First-principles data

r2SCAN run on Pd3AgSb (P21/m, no. 11) finished: NN Pd–Sb separation = 2.69 angstrom, minimum Ag–Ag interatomic distance = 2.74 angstrom
GW (G0W0@r²SCAN) run on HgCd3Te4 (P-43m) finished: calculated lowest direct bandgap = 1.23 eV, quasiparticle weight at the valence band maximum = 0.76, renormalisation factor Z at the conduction-band minimum = 0.79, calculated fundamental gap including spin–orbit effects = 0.97 eV, calculated SOC-corrected minimum direct gap = 0.97 eV; vs measured: Cd0.75Hg0.25Te (alloy, F-43m): optical gap 1.15 eV (film, electrodeposited as x = 0.72, annealed at 300 C with Hg loss, optical absorption), optical gap 1.03 eV (film, electrodeposited, annealed at 300 C, optical absorption)
r²SCAN+U+rVV10 run on KCu2PdBr8 (P-1) finished: per-atom electron population of the occupied Br(4p) states = 5.4, occupied Br 4p band centre relative to EF = -2.43 eV
r²SCAN+rVV10 run on K2Tl2Te2S (C2/m, no. 12) finished: real part of the relative permittivity at 633 nm = 4.7, imaginary dielectric function ε2(633 nm) = 3.3
r2SCAN run on Sr2HfSnO6 (Fm-3m, no. 225) finished: linear pressure coefficient of Eg = 65.4 meV/GPa, calculated derivative of the band gap with respect to ln V = -11.2 eV, calculated hydrostatic deformation potential of the lowest direct gap (dE/d ln V) = -11.2 eV, bulk modulus under hydrostatic loading = 172 GPa
r2SCAN run on Ta2W (Cmcm, no. 63) finished: average QTAIM atomic volume of Ta = 16.1 Å^3, average QTAIM atomic volume of W = 19.5 Å^3
r²SCAN with spin–orbit coupling run on FeRuIrGa (F-43m, no. 216) finished: orbital moment of Fe for a-axis magnetisation = 0.071 μB, orbital moment of Ru for a-axis magnetisation = 0.016 μB, orbital moment of Ir for a-axis magnetisation = 0.013 μB
r2SCAN run on Zr2AuZn2 (C2/m) finished: lightness (L*) = 78, a* = 2, b* (CIELAB color) = 3, CIELAB chroma C* = 4
r2SCAN run on YCu3Al2 (Cmmm, no. 65) finished: calculated Eg = 0.00 eV
r2SCAN run on Ti2(PO4)3 (R-3c, no. 167) (remark: metallic, and in good metals electrons carry most of the heat) finished: bulk-to-shear modulus ratio = 2.19, longitudinal sound velocity vL = 7.58 km/s, sound velocity vT (shear mode) = 4.04 km/s, average acoustic velocity = 4.51 km/s, characteristic Debye temperature Θ = 561 K, κL,min = 1.5 W/m-K
r2SCAN run on LaCu2Sn2 (P4/nmm, no. 129) finished: real part of the relative permittivity at 633 nm = -0.34, imaginary dielectric function ε2(633 nm) = 19
r2SCAN run on MgSc4S5 (I4/m, no. 87) finished: (ρλ)_max (worst transport axis) = 17.9 ×10⁻¹⁶ Ω m²